At the TASK level, an O vacancy near the interface of SiO2 on Si(001) (model 2) (1.4 Å into the amorphous SiO2 from interface 1, at a site bonded to 2 Si) (remark: one site in one model; shallow levels aren't counted) shows a stable charge q for EV ≤ EF ≤ EC of Si of 0.00 e.